First-principles data

crystal, space group, functional, density of states at the Fermi level [per eV per atom]
Pd6ZnAs, P4/mmm, r²SCAN, 0.68
SrCa2Pd, Cmcm, r²SCAN, 0.50
ScTa3Ru4 intermetallic, Pmmm, r²SCAN, 0.77
NaCl-type GdSb, -, r2SCAN+rVV10, 0.12
Hf2Al3 intermetallic, Fdd2, r²SCAN, 0.45
ordered BaTa0.5Nb0.5O3, Fm-3m, r²SCAN, 0.29
Sr5Zn4Ga intermetallic, P4/mmm, r²SCAN, 0.63
Ni2Ir2Cu intermetallic, P-1, r²SCAN, 1.00
copper gold arsenide (Cu5Au6As), Immm, r²SCAN, 0.28
ScMgPdPt intermetallic, F-43m, r²SCAN, 0.56
lanthanum yttrium germanide (LaY2Ge4), Immm, r²SCAN, 0.39
LaGa2Al6 intermetallic, P4/mmm, r²SCAN, 0.45
ThSi2-type ErSi2, -, r²SCAN, 0.37
CaAu2Ga4 intermetallic, Pnma, r²SCAN, 0.30
SrAg2BSe4, I222, r²SCAN, 0.36
Sc2Pt7Al12, P-6, r²SCAN, 0.33
ScIr4Al3 intermetallic, P4/mmm, r²SCAN, 0.18
titanium palladium germanide (TiPdGe), P6_3mc, r²SCAN, 0.22
PdPtAl2 intermetallic, P2_1, r²SCAN, 0.20
Mg2Pd2Au intermetallic, Cmc2_1, r²SCAN, 0.26
MgRh2In intermetallic, Fm-3m, r²SCAN, 0.32
CaFe4Sn6 intermetallic, I-42m, r²SCAN, 0.51
EuGa2O(BO3)2, C2, r²SCAN, 0.10
strontium iridium bismuth nitride (Sr2IrBiN), P4/mmm, r2SCAN+rVV10, 0.43
Ba3Ge2Si2, C2/m, r²SCAN, 0.32
Ir3Au2In8 intermetallic, Cmmm, r²SCAN, 0.30
Sc6HfZr5 intermetallic, C2/m, r²SCAN, 1.53
Zr4In5Al2 intermetallic, P2/m, r²SCAN, 0.52
Ca3Ag3Al, C2/m, r²SCAN, 0.59
Ti5Nb5As6, Amm2, r²SCAN, 0.57
KNi(CO3)2, R-3, r2SCAN+U, 0.19
Ca8AgAu2, Cm, r²SCAN, 0.78